We ran r2SCAN+SOC on substitutional Y on the Ca site (Y_Ca) in AuCa₂Pt (space group Fm3̄m, no. 225) (substitution level 1/16) (remark: doubtful: it includes the strain energy of another functional's geometry) and found that its ΔE_sub is -0.56 eV.
We ran HSE06 on Sn substituting for P (site 4 of 6) in RuP3 (space group P-1) (1 in 36) (remark: doubtful: it includes the strain energy of another functional's geometry) and found that its ΔE_sub is 3.11 eV.
When substitutional Li on the Pt site (Li_Pt) in H₅K₃Pt (space group P4/mbm, no. 127) (substitution level 1/4) is calculated with LDA (remark: doubtful: it includes the strain energy of another functional's geometry), the ΔE_sub is 3.30 eV.
We ran PBEsol on Si substituting for Ga (next to 2 As, 1 P and 1 Sb) in Ga6PAs3Sb2 (space group C2) (1 in 24) (remark: doubtful) and found that its ΔE_sub is 0.88 eV.
We ran PBEsol on substitutional Ga on the Sn site (Ga_Sn) in Sc₅Sn₃ (space group P6₃/mcm, no. 193) (substitution level 1/12) and found that its ΔE_sub is 0.51 eV.
We ran PBEsol on substitutional Ga on the Sn site (Ga_Sn) in In₂O₆SnSr (space group R3, no. 146) (substitution level 1/4) and found that its ΔE_sub is 1.94 eV.
When substitutional Cd on the In site (Cd_In) in CuIn (space group P6₃/mmc, no. 194) (substitution level 1/12) is calculated with PBEsol (remark: doubtful), the ΔE_sub is -0.04 eV.
When substitutional In on the Mo site (In_Mo) in MoN₃NbZr (space group P3̄m1, no. 164) (substitution level 1/8) is calculated with PBEsol, the ΔE_sub is 2.70 eV.
We ran LDA on substitutional Sb on the Ge site (Sb_Ge) in AlGe₂Pt₇ (space group I4/mmm, no. 139) (substitution level 1/6) (remark: doubtful: it includes the strain energy of another functional's geometry) and found that its ΔE_sub is 0.52 eV.
When Sc substituting for Er in Cs2NaErCl6 (space group Fm-3m) (1 in 4) is calculated with r2SCAN (remark: doubtful: the cells may be in different spin or electronic states, so their differences needn't come from the stated change), the ΔE_sub is -0.95 eV.
We ran PBEsol on As substituting for Ta in M-type LuTaO4 (space group C2/c) (1 in 4) and found that its ΔE_sub is 5.52 eV.
We ran HSE06 on substitutional B on the N site (B_N) in AgBa₂CoN (space group P4/mmm, no. 123) (substitution level 1/6) and found that its ΔE_sub is 2.47 eV.
We ran r2SCAN+SOC on substitutional Pt on the Ir site (Pt_Ir) in Ga₂Ir₂LaSr (space group P3̄m1, no. 164) (substitution level 1/8) (remark: doubtful: it includes the strain energy of another functional's geometry) and found that its ΔE_sub is -0.96 eV.
When Ba substituting for La in LaY2AlC (space group P2/m) (1 in 6) is calculated with PBEsol, the ΔE_sub is 1.64 eV.
We ran PBEsol on substitutional Se on the Te site (Se_Te) in Ni₂TeY₅ (space group Fmmm, no. 69) (substitution level 1/4) and found that its ΔE_sub is -0.33 eV.
We ran vdW-DF2 on substitutional Pb on the Al site (Pb_Al) in Al₂Ti₅Zn (space group C2/m, no. 12) (substitution level 1/8) (remark: doubtful: it includes the strain energy of another functional's geometry) and found that its ΔE_sub is 2.04 eV.
We ran r2SCAN+D3(BJ)-ATM on substitutional N on the C site (N_C) (next to 5 Al) in Al₄C₅Zr₂ (space group R3̄m, no. 166) (substitution level 1/15) and found that its ΔE_sub is -3.45 eV.
We ran HSE06 on substitutional B on the Li site (B_Li) in ferroelectric lithium metatantalate (space group R3c, no. 161) (substitution level 1/8) (remark: doubtful: it includes the strain energy of another functional's geometry) and found that its ΔE_sub is 4.92 eV.
We ran r2SCAN+rVV10 on O substituting for F (next to 1 Au) in CuAuF5 (space group C2/c) (1 in 20) (remark: doubtful: it includes the strain energy of another functional's geometry) and found that its ΔE_sub is 2.56 eV.
We ran PBEsol on Mg substituting for Ag (4-fold site) in BaAg2BiP (space group P4/nmm) (1 in 16) (remark: doubtful) and found that its ΔE_sub is -0.95 eV.
When Mg substituting for Bi in GeBi2Te4 (space group R-3m) (1 in 8) is calculated with r2SCAN+SOC (remark: doubtful: it includes the strain energy of another functional's geometry), the ΔE_sub is -1.15 eV.
When substitutional Ga on the B site (Ga_B) in BNi₂Pd (space group Cmcm, no. 63) (substitution level 1/6) is calculated with PET-MAD-S 1.6 (machine-learned potential), the ΔE_sub is 0.64 eV.
We ran r2SCAN+SOC on substitutional Hg on the Ag site (Hg_Ag) in Ag₂Ca₅Cd (space group Fmmm, no. 69) (substitution level 1/8) (remark: doubtful: it includes the strain energy of another functional's geometry) and found that its ΔE_sub is -0.76 eV.
We ran r2SCAN on substitutional Al on the Ni site (Al_Ni) in trinickel nitride (space group P6₃22, no. 182) (substitution level 1/18) and found that its ΔE_sub is -0.80 eV.
We ran HSE06 on substitutional Sb on the Te site (Sb_Te) (4-fold site) in dithallium tritelluride (space group C2/m, no. 12) (substitution level 1/18) (remark: doubtful: it includes the strain energy of another functional's geometry) and found that its ΔE_sub is 0.06 eV.
When substitutional As on the Ge site (As_Ge) in Ca₃Ge₂In₃Ir (space group P31m, no. 157) (substitution level 1/6) is calculated with AM05 (remark: doubtful: it includes the strain energy of another functional's geometry), the ΔE_sub is -0.98 eV.
We ran r2SCAN+rVV10 on Au substituting for Ni in MgNiSi (space group P4/nmm) (1 in 8) and found that its ΔE_sub is 1.07 eV.
When As substituting for Nb in InNbO4 (space group P2/c) (1 in 4) is calculated with PET-OMat-S (machine-learned potential), the ΔE_sub is 5.32 eV.
We ran r2SCAN on substitutional Ta on the Zr site (Ta_Zr) in Ni₂Si₂Zr (space group I4/mmm, no. 139) (substitution level 1/5) and found that its ΔE_sub is 1.74 eV.
We ran HSE06 on substitutional F on the N site (F_N) (site 1 of 2) in Ge₄N₃Sc₁₀ (space group I4/mmm, no. 139) (substitution level 1/6) and found that its ΔE_sub is 1.12 eV.
We ran r2SCAN+rVV10 on substitutional P on the As site (P_As) (site 4 of 6) in As₂Ba (space group Pc, no. 7) (substitution level 1/24) and found that its ΔE_sub is 0.05 eV.
When Sn substituting for Sb in CsRbCd2Sb2 (space group P-3m1) (1 in 8) is calculated with PET-OMat-S (machine-learned potential), the ΔE_sub is 0.98 eV.